Y2SrS3 (space group P-3m1) / SevenNet-l3i5 (machine-learned potential) / Hill shear modulus: 32.26 GPa / isotropic Young's modulus in the Voigt–Reuss–Hill (VRH) scheme: 84.62 GPa / second-order elastic constant C11: 112.8 GPa / second-order elastic constant C12: 47.74 GPa / second-order elastic constant C13: 60.63 GPa / second-order elastic constant C33: 110.4 GPa
Th2S2SeH2 (space group R-3m), sheet, 1 layer / r2SCAN+rVV10 / CBM effective mass: 0.68 m0
GaFeV3Se8 (space group R3m), neutral Fe on the vanadium site, supercell size: 26 atoms, reference: pure elements / PET-OMat-S (machine-learned potential) / E_f: 1.36 eV
Hf2TiTe6 (space group P-3m1), neutral Te vacancy (site 2 of 3), 36-atom cell / r2SCAN+D3(BJ) / average outward displacement of the defect's nearest neighbors: 0.367 Å / largest host-atom relaxation distance: 0.397 Å
TiSi4C5 (space group I-4), neutral Ti vacancy, 40-atom cell / DFT (PBEsol) / net spin magnetic moment per cell: 2 μ_B / largest atomic spin magnetic moment: 0.258 μ_B
ScCoCuIn (space group F-43m), neutral Co-on-Sc antisite, 32-atom cell, from the pure elements / MACE-MPA-0 (machine-learned potential) / E_f: 1.67 eV
Ag6AsPO8 (space group R3) / DFT (PBEsol) / volume: 13.8 Å3/atom
Mo2SSeTe2, neutral Se vacancy in a sheet, 36-atom cell, from the pure elements / r2SCAN+D3(BJ) / E_f: 3.03 eV
GaIn3NAs3(010) surface (space group Cm), 4.0 Å thick / r2SCAN meta-GGA / electron affinity (EA): 3.59 eV
Zn9Au2Ca3 (space group C2/m), neutral missing Ca atom (next to 2 Au and 14 Zn), 28-atom supercell / MS-B86bl / D(E) averaged from about 0.4 eV below to about 0.4 eV above EF: 0.379 states/eV per atom
Ga2In2BAs5(010) surface (space group Cm), 5.9 Å thick / HSE06 hybrid DFT / electron affinity (EA): 4.65 eV
NpLi2Na2O5(010) surface (space group Cm), 9.0 Å thick / HSE12s / calculated bandgap: 3.97 eV